Calculated properties

When orthorhombic CoLaSn2 [#63] (element: Co) is calculated with r2SCAN meta-GGA, the mean screening shift of Co 2p3/2 is -0.19 eV.